Computed values

When the reaction CH3* + H* → CH4(g) (recombinative desorption) at two neighbouring top atoms (Ga-CH3 and Ga-H) on (0001)-oriented GaN with an otherwise H-terminated surface and one Si in place of the nearest top atom of the same kind that is not bound to the reacting site (H on three top atoms in four, 1.05 nm² cell) is calculated with transition-state theory on HSE06-D3(BJ)//r2SCAN+rVV10 (remark: r2SCAN+rVV10 missed its lab check on barriers), the log10 of the rate constant in s⁻¹ at 700 °C is -1.0, the log10 of the rate constant in s⁻¹ at 900 °C is 1.5 and the log10 of the rate constant in s⁻¹ at 1100 °C is 3.2.
When the decomposition of surface-bound CH₃C(O)NCH to surface-bound CH₃C(O)NC and hydrogen adatom on Co(0001) is calculated with rev-vdW-DF2 (remark: this method missed its lab check), the barrier height from the adsorbed reactant to the transition state is 0.42 eV.
When a single Al adatom on bare TiN(111), ending in Ti is calculated with transition-state theory on RPBE with rev-vdW-DF2's prefactor (remark: the same calculation in r2SCAN+rVV10 missed its lab check on barriers; the program warned about an electronic state; the slab's magnetism may be an artefact), the hopping rate per path in the easiest direction at 25 °C is 6.5e+09 s⁻¹, the hopping rate per path in the easiest direction at 100 °C is 2.4e+10 s⁻¹ and the hopping rate per path in the easiest direction at 250 °C is 1e+11 s⁻¹.
We ran rev-vdW-DF2//r2SCAN+rVV10 on bis(ethylcyclopentadienyl)ruthenium adsorbed on a full inhibitor layer of HCOOH (bound by HCOOH → CHO2* + ½ H2; 6.7 per nm²) on bare Cu(111) (1.48 nm² cell) (remark: not checked against measurements) and found that its molecular adsorption energy (negative if bound) is -0.84 eV.